First-principles data

formula; space group; case; functional; theoretical band gap [eV]
CaCoSi2O6; C2/c; +2% uniaxial strain along [010], other dimensions held; GGA-PBEsol; 0.00